Calculated properties

a single Ni adatom on Au(111) was studied in r²SCAN+rVV10, where its energy change when the adatom swaps with a surface atom equals -0.506 eV. Within r²SCAN+rVV10, Ga/Cu(110) (single adatom) is found to have an energy change when the adatom swaps with a surface atom of 0.075 eV.